With LDA, we obtain for Ca-substituted Pbca ZrO₂ (antipolar orthorhombic), Ca/(all cations) = 3.12%, compensating O vacancy site fraction = 1.56% (clamped to the polar phase's (001) plane at 0% biaxial strain, in its own lowest orientation, one quasi-random Zr31CaO63 cell) (remark: not checked against measurements) a shortest edge of the pseudocubic cell of 5.020 Å, a middle edge of the pseudocubic cell of 5.041 Å and a longest edge of the pseudocubic cell of 5.214 Å.
Calculations on tetragonal P42/nmc ZrO₂ with Sr substituting 3.12% of the cation sites and charge-compensating vacancies on 1.56% of the O sites (clamped to the polar phase's (111) plane at -2% biaxial strain, in its own lowest orientation, one quasi-random Zr31SrO63 cell) with LDA (remark: not checked against measurements) yield a shortest edge of the pseudocubic cell of 5.031 Å, a middle edge of the pseudocubic cell of 5.035 Å and a longest edge of the pseudocubic cell of 5.110 Å.
With PBEsol, we obtain for Ca-doped m-Hf₀.₅Zr₀.₅O₂ (P21/c), 3.12 cat% Ca, with 1.56% compensating O vacancies (clamped to the polar phase's (111) plane at 0% biaxial strain, in its own lowest orientation, one quasi-random Zr16Hf15CaO63 cell) (remark: not checked against measurements; the monoclinic phase is strongly distorted) a shortest edge of the pseudocubic cell of 5.073 Å, a middle edge of the pseudocubic cell of 5.173 Å and a longest edge of the pseudocubic cell of 5.394 Å.
With HSE06, we obtain for tetragonal (P42/nmc) Hf0.5Zr0.5O2 with La on 12.5% of the cation sites, Ge on 6.25% of the cation sites and compensating vacancies on 3.12% of the O sites (stress-free, one quasi-random Hf13Zr13La4Ge2O62 cell) (remark: not checked against measurements; the tetragonal cell is distorted, and is tetragonal only on average) a shortest edge of the pseudocubic cell of 5.137 Å, a middle edge of the pseudocubic cell of 5.179 Å and a longest edge of the pseudocubic cell of 5.217 Å.
Calculations on HfO₂ in the tetragonal P42/nmc phase with 6.25% silicon substitution on the cation sublattice (stress-free, one quasi-random Hf30Si2O64 cell) with LDA (remark: not checked against measurements; the tetragonal cell is distorted, and is tetragonal only on average) yield a shortest edge of the pseudocubic cell of 4.985 Å, a middle edge of the pseudocubic cell of 5.001 Å and a longest edge of the pseudocubic cell of 5.120 Å.
Calculations on monoclinic (P21/c) Hf0.5Zr0.5O2 with Ti on 9.38% of the cation sites (stress-free, one quasi-random Zr15Hf14Ti3O64 cell) with r²SCAN+rVV10 (remark: not checked against measurements) yield a shortest edge of the pseudocubic cell of 5.082 Å, a middle edge of the pseudocubic cell of 5.179 Å and a longest edge of the pseudocubic cell of 5.264 Å.
With r²SCAN+rVV10, we obtain for tetragonal P42/nmc ZrO₂ with Sc substituting 6.25% of the cation sites and charge-compensating vacancies on 1.56% of the O sites (clamped to the polar phase's (001) plane at -2% biaxial strain, in its own lowest orientation, one quasi-random Zr30Sc2O63 cell) (remark: not checked against measurements) a shortest edge of the pseudocubic cell of 4.959 Å, a middle edge of the pseudocubic cell of 5.114 Å and a longest edge of the pseudocubic cell of 5.155 Å.
Calculations on Hf₀.₅Zr₀.₅O₂ (polar orthorhombic Pca2₁) doped with Y on 6.25% of the cation sublattice and charge-balanced by vacancies on 1.56% of O sites (clamped to the polar phase's (001) plane at -1% biaxial strain, in its own lowest orientation, one quasi-random Hf15Zr15Y2O63 cell) with r²SCAN (remark: not checked against measurements) yield a shortest edge of the pseudocubic cell of 5.016 Å, a middle edge of the pseudocubic cell of 5.139 Å and a longest edge of the pseudocubic cell of 5.225 Å.